Simulation summary

At the r²SCAN+rVV10 level, NbSn3Te5 in Amm2 (remark: the magnetic order is undecided) shows a net magnetic moment μ of 0.1 Bohr magnetons per atom. At the r²SCAN+rVV10 level, NiFe2Se3 in Pmmn shows a net magnetic moment μ of 0.0 Bohr magnetons per atom. At the r2SCAN level, Fe2N (diiron nitride) in P-1 shows a net magnetic moment μ of 1.0 Bohr magnetons per atom. Experiment gives Fe2N (ζ, Pbcn) a saturation moment per atom of 0.033 μB (0 K). According to r²SCAN+rVV10, GeInSb in P63mc has a net magnetic moment μ of 0.0 Bohr magnetons per atom. At the r2SCAN level, Co5LiMn6N24Si12 in P1 shows a net magnetic moment μ of 0.3 Bohr magnetons per atom. According to r²SCAN+rVV10, SnOS in P-3 has a net magnetic moment μ of 0.0 Bohr magnetons per atom. At the r2SCAN level, Bi2FLaSeY2 in P63/mmc shows a net magnetic moment μ of 0.0 Bohr magnetons per atom. According to r2SCAN, LaN4Ta5 in P63/mmc has a net magnetic moment μ of 0.0 Bohr magnetons per atom. At the r²SCAN+rVV10 level, Bi in P-3m1 shows a net magnetic moment μ of 0.0 Bohr magnetons per atom. At the r²SCAN+U+rVV10 level, CrF7Sn in P2/c shows a net magnetic moment μ of 0.0 Bohr magnetons per atom. According to r²SCAN+U, CoMnO5Y in P-1 has a net magnetic moment μ of 0.9 Bohr magnetons per atom. At the r²SCAN+rVV10 level, Zn3Sb2P4 in R-3m shows a net magnetic moment μ of 0.0 Bohr magnetons per atom. According to r2SCAN, FePtZr2 in Pmma (remark: the magnetic order is undecided) has a net magnetic moment μ of 0.4 Bohr magnetons per atom. According to r²SCAN+rVV10, Cl5Cs2IMnTl in P4/mmm has a net magnetic moment μ of 0.0 Bohr magnetons per atom. According to r²SCAN+rVV10, Al2N5PZn2 in Pna21 has a net magnetic moment μ of 0.0 Bohr magnetons per atom. According to r2SCAN, InMgO2 in R-3m has a net magnetic moment μ of 0.0 Bohr magnetons per atom.